Computed values

* gaseous RuH(PF3), name: hydrido(trifluorophosphine)ruthenium: binary-encounter-Bethe (BEB) theory on Hartree-Fock orbitals with an ωB97M-V threshold (remark: not checked against measurements; Hartree-Fock's electronic state may differ from DFT's) 10 eV total electron ionisation (EI) cross-section 0.286 Å², 12 eV total electron ionisation (EI) cross-section 0.906 Å², 15 eV total electron ionisation (EI) cross-section 2.15 Å², 20 eV total electron ionisation (EI) cross-section 4.08 Å², 30 eV total electron ionisation (EI) cross-section 7.40 Å², 50 eV total electron ionisation (EI) cross-section 10.5 Å²
* gaseous YCl2(NHMe), name: dichloro(methylamido)yttrium: binary-encounter-Bethe (BEB) theory on Hartree-Fock orbitals with an ωB97M-V threshold (remark: not checked against measurements; Hartree-Fock's electronic state may differ from DFT's) 10 eV total electron ionisation (EI) cross-section 0.139 Å², 12 eV total electron ionisation (EI) cross-section 0.453 Å², 15 eV total electron ionisation (EI) cross-section 2.50 Å², 20 eV total electron ionisation (EI) cross-section 6.21 Å², 30 eV total electron ionisation (EI) cross-section 10.9 Å², 50 eV total electron ionisation (EI) cross-section 14.8 Å²
* gaseous GeFI3, name: fluorotriiodogermane: binary-encounter-Bethe (BEB) theory on Hartree-Fock orbitals with an ωB97M-V threshold (remark: not checked against measurements) 10 eV total electron ionisation (EI) cross-section 0.0296 Å², 12 eV total electron ionisation (EI) cross-section 1.24 Å², 15 eV total electron ionisation (EI) cross-section 4.49 Å², 20 eV total electron ionisation (EI) cross-section 9.03 Å², 30 eV total electron ionisation (EI) cross-section 14.4 Å², 50 eV total electron ionisation (EI) cross-section 17.7 Å²
* gaseous HfCl3(NiPr2), name: trichloro(diisopropylamido)hafnium: binary-encounter-Bethe (BEB) theory on Hartree-Fock orbitals with an ωB97M-V threshold (remark: not checked against measurements; Hartree-Fock's electronic state may differ from DFT's) 10 eV total electron ionisation (EI) cross-section 0.190 Å², 12 eV total electron ionisation (EI) cross-section 0.496 Å², 15 eV total electron ionisation (EI) cross-section 2.69 Å², 20 eV total electron ionisation (EI) cross-section 9.47 Å², 30 eV total electron ionisation (EI) cross-section 19.2 Å², 50 eV total electron ionisation (EI) cross-section 27.5 Å²
* gaseous MoOS2, name: oxodisulfidomolybdenum: binary-encounter-Bethe (BEB) theory on Hartree-Fock orbitals with an ωB97M-V threshold (remark: not checked against measurements; Hartree-Fock's electronic state may differ from DFT's) 10 eV total electron ionisation (EI) cross-section 0.137 Å², 12 eV total electron ionisation (EI) cross-section 0.867 Å², 15 eV total electron ionisation (EI) cross-section 2.69 Å², 20 eV total electron ionisation (EI) cross-section 5.71 Å², 30 eV total electron ionisation (EI) cross-section 9.46 Å², 50 eV total electron ionisation (EI) cross-section 12.2 Å²
* gaseous Se(SiH3), name: (silyl)selenium: binary-encounter-Bethe (BEB) theory on Hartree-Fock orbitals with an ωB97M-V threshold (remark: not checked against measurements) 10 eV total electron ionisation (EI) cross-section 0.0893 Å², 12 eV total electron ionisation (EI) cross-section 0.583 Å², 15 eV total electron ionisation (EI) cross-section 1.92 Å², 20 eV total electron ionisation (EI) cross-section 4.13 Å², 30 eV total electron ionisation (EI) cross-section 6.85 Å², 50 eV total electron ionisation (EI) cross-section 8.46 Å²
* gaseous AsO, name: arsenic monoxide: binary-encounter-Bethe (BEB) theory on Hartree-Fock orbitals with an ωB97M-V threshold (remark: not checked against measurements) 10 eV total electron ionisation (EI) cross-section 0.186 Å², 12 eV total electron ionisation (EI) cross-section 0.465 Å², 15 eV total electron ionisation (EI) cross-section 0.998 Å², 20 eV total electron ionisation (EI) cross-section 2.03 Å², 30 eV total electron ionisation (EI) cross-section 3.49 Å², 50 eV total electron ionisation (EI) cross-section 4.59 Å²
* gaseous SnH2(C2H4), name: (ethylene)dihydridotin: binary-encounter-Bethe (BEB) theory on Hartree-Fock orbitals with an ωB97M-V threshold (remark: not checked against measurements) 10 eV total electron ionisation (EI) cross-section 0.727 Å², 12 eV total electron ionisation (EI) cross-section 1.69 Å², 15 eV total electron ionisation (EI) cross-section 3.31 Å², 20 eV total electron ionisation (EI) cross-section 5.70 Å², 30 eV total electron ionisation (EI) cross-section 8.76 Å², 50 eV total electron ionisation (EI) cross-section 10.6 Å²
* gaseous AsH2(SMe), name: (methanethiolato)arsine: binary-encounter-Bethe (BEB) theory on Hartree-Fock orbitals with an ωB97M-V threshold (remark: not checked against measurements) 10 eV total electron ionisation (EI) cross-section 0.219 Å², 12 eV total electron ionisation (EI) cross-section 1.04 Å², 15 eV total electron ionisation (EI) cross-section 2.62 Å², 20 eV total electron ionisation (EI) cross-section 5.36 Å², 30 eV total electron ionisation (EI) cross-section 8.88 Å², 50 eV total electron ionisation (EI) cross-section 11.3 Å²
* gaseous GeH2Me, name: dihydrido(methyl)germanium: binary-encounter-Bethe (BEB) theory on Hartree-Fock orbitals with an ωB97M-V threshold (remark: not checked against measurements) 10 eV total electron ionisation (EI) cross-section 0.339 Å², 12 eV total electron ionisation (EI) cross-section 0.671 Å², 15 eV total electron ionisation (EI) cross-section 1.64 Å², 20 eV total electron ionisation (EI) cross-section 3.45 Å², 30 eV total electron ionisation (EI) cross-section 5.85 Å², 50 eV total electron ionisation (EI) cross-section 7.41 Å²
* gaseous GeEt4, name: tetraethylgermane: binary-encounter-Bethe (BEB) theory on Hartree-Fock orbitals with an ωB97M-V threshold (remark: not checked against measurements) 10 eV total electron ionisation (EI) cross-section 0.346 Å², 12 eV total electron ionisation (EI) cross-section 1.37 Å², 15 eV total electron ionisation (EI) cross-section 3.58 Å², 20 eV total electron ionisation (EI) cross-section 9.49 Å², 30 eV total electron ionisation (EI) cross-section 18.1 Å², 50 eV total electron ionisation (EI) cross-section 25.0 Å²
* gaseous OsH3, name: osmium trihydride: binary-encounter-Bethe (BEB) theory on Hartree-Fock orbitals with an ωB97M-V threshold (remark: not checked against measurements; Hartree-Fock's electronic state may differ from DFT's) 10 eV total electron ionisation (EI) cross-section 0.177 Å², 12 eV total electron ionisation (EI) cross-section 0.582 Å², 15 eV total electron ionisation (EI) cross-section 1.81 Å², 20 eV total electron ionisation (EI) cross-section 3.82 Å², 30 eV total electron ionisation (EI) cross-section 6.15 Å², 50 eV total electron ionisation (EI) cross-section 7.65 Å²
* gaseous InBr3(PMe3), name: tribromo(trimethylphosphine)indium: binary-encounter-Bethe (BEB) theory on Hartree-Fock orbitals with an ωB97M-V threshold (remark: not checked against measurements) 10 eV total electron ionisation (EI) cross-section 0.0830 Å², 12 eV total electron ionisation (EI) cross-section 1.36 Å², 15 eV total electron ionisation (EI) cross-section 5.06 Å², 20 eV total electron ionisation (EI) cross-section 11.3 Å², 30 eV total electron ionisation (EI) cross-section 19.4 Å², 50 eV total electron ionisation (EI) cross-section 25.8 Å²
* gaseous SbH2(NMe2), name: (dimethylamido)dihydridoantimony: binary-encounter-Bethe (BEB) theory on Hartree-Fock orbitals with an ωB97M-V threshold (remark: not checked against measurements) 10 eV total electron ionisation (EI) cross-section 0.499 Å², 12 eV total electron ionisation (EI) cross-section 1.29 Å², 15 eV total electron ionisation (EI) cross-section 2.79 Å², 20 eV total electron ionisation (EI) cross-section 5.69 Å², 30 eV total electron ionisation (EI) cross-section 9.80 Å², 50 eV total electron ionisation (EI) cross-section 12.8 Å²
* gaseous AlCl(NMe2)2, name: chlorobis(dimethylamido)aluminium: binary-encounter-Bethe (BEB) theory on Hartree-Fock orbitals with an ωB97M-V threshold (remark: not checked against measurements) 10 eV total electron ionisation (EI) cross-section 0.330 Å², 12 eV total electron ionisation (EI) cross-section 0.936 Å², 15 eV total electron ionisation (EI) cross-section 2.68 Å², 20 eV total electron ionisation (EI) cross-section 7.21 Å², 30 eV total electron ionisation (EI) cross-section 14.0 Å², 50 eV total electron ionisation (EI) cross-section 19.7 Å²
* gaseous CoCl2(OMe2), name: dichloro(dimethyl ether)cobalt: binary-encounter-Bethe (BEB) theory on Hartree-Fock orbitals with an ωB97M-V threshold (remark: not checked against measurements; Hartree-Fock's electronic state may differ from DFT's) 10 eV total electron ionisation (EI) cross-section 0.0363 Å², 12 eV total electron ionisation (EI) cross-section 0.420 Å², 15 eV total electron ionisation (EI) cross-section 2.14 Å², 20 eV total electron ionisation (EI) cross-section 5.36 Å², 30 eV total electron ionisation (EI) cross-section 10.2 Å², 50 eV total electron ionisation (EI) cross-section 14.6 Å²